With r²SCAN, we obtain for tetragonal BaPdAgSn2 intermetallic (P4/nmm) a width of the hyperbolic frequency range of 0.00 eV and an average interband ε₂ between 800 and 2500 nm of 28.
With r²SCAN, we obtain for hexagonal TmMgGa intermetallic (P-62m) a width of the hyperbolic frequency range of 0.00 eV and an average interband ε₂ between 800 and 2500 nm of 37.